Simulation summary

formula, symmetry, case, method, remark, result
Nb6V3O11, P-3m1, "double counting: following, bands: r2scan, kelvin: 600, wavelength: 633", r2SCAN+DMFT at 600 K with no U on the anions, -, DMFT-calculated linear absorption coefficient for 633 nm light 18.8 per μm
(121)-oriented As₄BeGaInSn surface, "I-4, No. 82", -, DFT-r2SCAN, -, specific surface energy 0.78 J/m²
AlC₂NSi₂, "P6₃mc, No. 186", temperature: 300, Boltzmann equation in the hybrid HSE06, -, "orientation-averaged phonon thermal conductivity at 300 K calculated with the HSE06 hybrid functional 300.8 W/(m K); lowest directional lattice thermal conductivity at 300 K from the Boltzmann transport equation with HSE06 206.86 W/(m K); κL,max/κL,min at 300 K (HSE06, BTE) 1.68; mean relative phonon linewidth at 300 K (BTE, HSE06) 0.16 %; proportion of lattice thermal conductivity due to interband phonon tunnelling at 300 K (Boltzmann transport, HSE06) 0.05 %"
AsLa₂LiO₆, "C2, No. 5", -, DFT-r2SCAN, -, calculated bandgap 4.46 eV
BiLiS₂, "Fd-3m, No. 227", -, HSEsol, -, calculated bandgap 2.41 eV
BeB2O4, P21/m, -, DFT-r2SCAN, -, E_form -2.67 eV atom⁻¹
(110)-oriented BaGaNbO₆Sr surface, "F-43m, No. 216", alternative termination, DFT-r2SCAN, may be polar, specific surface energy 3.45 J/m²
Co₃InS₂Sn, "R-3m, No. 166", -, DFT-r2SCAN, -, E_form -0.33 eV atom⁻¹
sillenite-type Bi₁₂O₂₀Ti, -, "gap: HSE06, wavelength: 589, thickness: 500", "r2SCAN with spin-orbit coupling, by independent particles and with the shift to HSE06's gap", -, polarization anisotropy of the absorption onset with spin-orbit coupling 0.00 eV; absorption coefficient at 589 nm with SOC 0 per μm; upper limit of solar power conversion efficiency (PCE) for a 500 nm film with SOC included 1.1 %; high-frequency dielectric constant in the independent-particle approximation with spin-orbit coupling 5.68; Abbe number including spin–orbit coupling 14.9
Fe₄O₇Sr, "P312, No. 149", -, DFT-r2SCAN, -, maximum magnetic moment on an individual atom 3.86 μB; magnetisation μ0M 0.00 T; energy of the lowest non-ferromagnetic order relative to the ferromagnetic state -415 meV per magnetic atom
Mg₃N₄W, "Pmn2₁, No. 31", -, DFT-r2SCAN, -, hydrostatic piezoelectric charge coefficient 3.5 pC/N; lowest eigenvalue of the piezoelectric strain tensor d_3jk (field along polar axis 3) -5.7 pC/N; maximum shear-mode piezoelectric charge coefficient 15.9 pC/N; max. thickness-shear k² 13.0 %; clamped piezoelectric film sensing FoM 12.7 GV/m
B-O₅V₂, "C2/c, No. 15", "temperature: 900, carriers: electrons, doping: 19", strained cells' stresses (r2SCAN+rVV10), -, longitudinal modulus CL as entered in AMSET 237 GPa